Calculated properties

YAl<sub>3</sub> in P6<sub>3</sub>/mmc, hexagonal, 0.2 at% Al above stoichiometry | r²SCAN + transition-state theory with r²SCAN vibrations (remark: this method missed its lab check on diffusion in compounds; a lower path may exist) | log10 of the net-transport (not tracer) diffusivity of Y in cm²/s at 300 °C (along c): -33.0 | log10 of the net-transport (not tracer) diffusivity of Y in cm²/s at 400 °C (along c): -28.3 | prefactor of the net-transport (not tracer) diffusivity of Y (along c): 0.02 cm²/s